DFT results

Compound  Space group  Theory  Remark  Result  measured
hydromagnesite (Mg5(CO3)4(OH)2·4H2O)  -  r2SCAN+rVV10  -  formation energy -1.81 eV/atom  formation enthalpy = -6514.9 kJ/mol for Mg5(CO3)4(OH)2(H2O)4 (hydromagnesite, 298.15 K)
BaLa2TiN4  #63  r2SCAN  -  formation energy -1.49 eV/atom  -
NaLi8NSe3  #221  r2SCAN  -  electron DOS effective mass 0.59 mₑ; effective density of states in the conduction band at room temperature 1.2e+19 cm⁻³; energy separation to the next conduction band 0.00 eV; effective mass of holes 1.4 mₑ; m*_DOS,h 4.3 mₑ; effective density of states in the valence band at room temperature 2.2e+20 cm⁻³  -
Ni4AuZn3  #51  r2SCAN  -  occupation n_3d per Ni atom 9.0; band center ε_3d − EF of occupied Ni states -1.51 eV; occupation n_5d per Au atom 9.7; band center ε_5d − EF of occupied Au states -5.20 eV; occupation n_3d per Zn atom 10; band center ε_3d − EF of occupied Zn states -7.37 eV  -
Ca2Pt3O8  #12  r2SCAN  -  E above hull 19 meV per atom; cohesive energy 4.90 eV/atom; crystal density 7.74 g/cm3; energy of formation including the spin-orbit interaction -1.546 eV/atom  -
Tb7RhBr12  #148  r2SCAN+rVV10 shifted to the HSE06 gap  -  n(0) 3.10; high-frequency dielectric constant 9.62; n(589 nm) 2.06; zero-frequency electronic birefringence Δn(0) 0.726; birefringence Δn at 589 nm 0.345; absorption threshold for vertical transitions at α = 1 μm⁻¹ 0.48 eV  -
MnPt4  #87  r2SCAN  metallic, and in good metals electrons carry most of the heat  Pugh's ductility index (B/G) 3.09; vl 4.21 km/s; vt 2.00 km/s; average acoustic velocity 2.25 km/s; Debye temperature 271 K; theoretical minimum κL 0.75 W/(m·K)  -
AgPS  #62  r2SCAN  -  electron DOS effective mass 2.5 mₑ; effective density of states in the conduction band at room temperature 9.8e+19 cm⁻³; energy separation to the next conduction band 0.00 eV; effective mass of holes 0.40 mₑ; m*_DOS,h 0.58 mₑ; effective density of states in the valence band at room temperature 1.1e+19 cm⁻³  -
Y5Co4  #12  r2SCAN  -  ρ × λ (worst axis) 61.7 ×10⁻¹⁶ Ω m²  -
C36H34N2  #2  r2SCAN+rVV10  -  me* 17.00 mₑ  -
Ta2V4In3C3  #15  r2SCAN  -  Fermi-level DOS including spin-orbit effects 0.52 per eV per atom  -
Hg2SnSe4  #82  r2SCAN+rVV10 shifted to the HSE06 gap  -  n(0) 3.01; high-frequency dielectric constant 9.07; n(589 nm) 3.33; zero-frequency electronic birefringence Δn(0) 0.037; birefringence Δn at 589 nm 0.001; absorption threshold for vertical transitions at α = 1 μm⁻¹ 1.05 eV  -
LaSbO4  P21/c  r2SCAN  -  Pugh's ductility index (B/G) 1.84; vl 4.86 km/s; vt 2.73 km/s; average acoustic velocity 3.03 km/s; Debye temperature 368 K; theoretical minimum κL 0.95 W/(m·K)  -
Ti4Sn2N  #55  r2SCAN  -  ħω_p 3.06 eV; rms electron group velocity at EF 2.63 ×10⁵ m/s; product of resistivity and mean free path 15.1 ×10⁻¹⁶ Ω m²; lowest Drude plasma frequency 1.88 eV; ωp,max 4.42 eV; ρλ product along the best axis 7.81 ×10⁻¹⁶ Ω m²  -
La5Au2C2  #55  r2SCAN  -  occupation n_2p per C atom 3.0; band center ε_2p − EF of occupied C states -3.59 eV  -
CaPt5  #191  r2SCAN  -  formation energy -0.59 eV/atom  -
CaInSn4  #65  r2SCAN  -  ρ × λ (worst axis) 20.0 ×10⁻¹⁶ Ω m²  -
ZrPd9Sn2  #123  r2SCAN  -  avg. Bader vol. (Zr) 12.3 Å³; avg. Bader vol. (Pd) 16.5 Å³; avg. Bader vol. (Sn) 15.7 Å³  -
Sr6IrN  C2/m  r2SCAN+rVV10  -  avg. Bader vol. (Sr) 36.5 Å³; avg. Bader vol. (Ir) 56.9 Å³; avg. Bader vol. (N) 23.5 Å³  -
V5Se4S4  #12  r2SCAN  -  stiffness matrix element C11 110 GPa; stiffness matrix element C12 32.4 GPa; stiffness matrix element C13 42.1 GPa; stiffness matrix element C22 152 GPa; stiffness matrix element C23 40.0 GPa; stiffness matrix element C33 156 GPa  -
CaZrTi2O7  #5  r2SCAN shifted to the HSE06 gap  -  absorption threshold for vertical transitions at α = 1 μm⁻¹ 5.56 eV; calculated absorption onset relative to the band gap 0.13 eV; absorption threshold for vertical transitions at α = 10 μm⁻¹ 5.63 eV; α at 589 nm (direct transitions only) 0.00 per μm; limiting efficiency of a 0.5-micrometre-thick solar cell based on the direct absorption spectrum 0.0 %  -
6H-perovskite Ba3ZnOs2O9  -  r2SCAN shifted to the HSE06 gap  -  calculated absorption onset relative to the band gap 0.16 eV; absorption threshold for vertical transitions at α = 10 μm⁻¹ 2.76 eV; α at 589 nm (direct transitions only) 0.00 per μm; limiting efficiency of a 0.5-micrometre-thick solar cell based on the direct absorption spectrum 10.4 %  -
Y2NbFeSi2  P-4m2  r2SCAN  -  occupation n_3p per Si atom 3.1; band center ε_3p − EF of occupied Si states -2.64 eV  -
Cu5PdS4  #59  r2SCAN  -  spectral width of the indefinite-permittivity range 0.00 eV; absorptive part ε2 of the interband dielectric function averaged from 800 to 2500 nm 20  -